Simulation summary

[MACE-MPA-0 (machine-learned potential)] TiBi2Sb [Cmc21]: shear modulus (Hill average) = 27.39 GPa, Young's modulus (Hill average) = 72.76 GPa, Poisson's ratio (Hill average) = 0.329, longitudinal speed of sound in a polycrystal = 3.337 km/s, transverse speed of sound in a polycrystal = 1.686 km/s, elastic Debye temperature = 191.7 K
[DFT-HSE06] MnGa2S2Se2 [P1]: shear modulus (Hill average) = 21.87 GPa, Young's modulus (Hill average) = 55.31 GPa, largest spin moment on one atom = 4.489 μB, Poisson's ratio (Hill average) = 0.264, longitudinal speed of sound in a polycrystal = 4.068 km/s, transverse speed of sound in a polycrystal = 2.303 km/s
[SevenNet-l3i5 (machine-learned potential)] CdGeO3 [R-3c]: shear modulus (Hill average) = 68.99 GPa, Young's modulus (Hill average) = 183.8 GPa, Poisson's ratio (Hill average) = 0.332, longitudinal speed of sound in a polycrystal = 6.199 km/s, transverse speed of sound in a polycrystal = 3.106 km/s, elastic Debye temperature = 468.9 K; vs experiment: CdGeO3 (garnet): transverse speed of sound = 2.95 km/s (polycrystal, sample density 6.50 g/cm3); CdGeO3 (phase not stated): longitudinal speed of sound = 4.78 km/s (polycrystal, complex structure, not garnet, bulk density 5.71 g/cm3)
[Stillinger-Weber (force field)] Cd4ZnS4Te [Imm2]: shear modulus (Hill average) = 30.27 GPa, Young's modulus (Hill average) = 78.24 GPa, Poisson's ratio (Hill average) = 0.292, longitudinal speed of sound in a polycrystal = 4.514 km/s, transverse speed of sound in a polycrystal = 2.446 km/s, elastic Debye temperature = 276.8 K